First-principles data

Formula	Space group	System	Theory	Remark	Result
Cu4Al	P213	Pb substituting for Al, 25% Pb	optB88-vdW	-	density of states within about 0.4 eV of the Fermi level 0.233 states/eV per atom
Na2CsH2F	Immm, #71	neutral vacant sodium site, 30-atom host supercell	DFT (LDA)	-	computed widest gap near the Fermi level 1.585 eV; computed gap between filled and empty levels 0.000 eV
francium iridium fluoride (Fr3IrF6)	Fm-3m, #225	neutral native iridium interstitial, 30-atom host supercell	hybrid DFT (HSE06)	-	computed gap between filled and empty levels 1.839 eV; net spin moment of the cell 1 μB
zinc-blende germanium carbide	-	-	DFT (r2SCAN)	-	density 5.888 g/cm³; mean distance to the nearest neighbour 1.979 Å; mean distance from C to its 4 nearest neighbours 1.979 Å; mean distance from Ge to its 4 nearest neighbours 1.979 Å
indium gallium aluminum antimonide (In2Ga2Al3Sb7)	P1, #1	-	HSE03	-	computed widest gap near the Fermi level 0.973 eV; computed gap between filled and empty levels 0.973 eV
gallium aluminum antimonide (GaAlSb2)	I-42d, #122	-	GW (G0W0@HSE06)	-	computed widest gap near the Fermi level 1.321 eV; computed gap between filled and empty levels 1.321 eV
full-Heusler FeCo2Si	-	cobalt-site cadmium, on 1 of 16 sublattice sites	DFT (PBEsol)	-	lattice constant a 5.600 Å; mean distance from the doped site to its 8 nearest neighbours 2.550 Å; change in volume per atom 2.749 %
yttrium manganese aluminum carbide (YMn2Al2C)	P4/mmm, #123	neutral vacant manganese site, 24-atom host supercell	DFT (PBEsol)	doubtful	density of states within about 0.4 eV of the Fermi level 0.615 states/eV per atom; spin polarisation near the Fermi level -10.83 %; net spin moment of the cell 3.885 μB; largest spin moment on one atom 1.772 μB
tantalum tin selenide (TaSnSe2)	P6_3/mmc, #194	-	DFT (PBEsol)	-	formation energy -0.67 eV/atom
In5As2Sb3	C2/m, #12	neutral oxygen interstitial, 30-atom host supercell	DFT (PBEsol)	-	density of states within about 0.4 eV of the Fermi level 0.448 states/eV per atom
Sc6Se5	C2/m	-	PET-OMat-S (machine-learned potential)	-	formation energy -1.41 eV/atom
NiAuAgIn2	P3m1	(11-20) surface, 4.4 Å film	hybrid DFT (HSE06)	doubtful: it includes the strain energy of another functional's geometry	surface energy 0.80 J/m2